{"formula": "Cs3NaAu2AsP", "sg": "Pm", "xc": "r2SCAN meta-GGA", "average distance from the Na site to its 15 nearest neighbors [Å]": 3.972}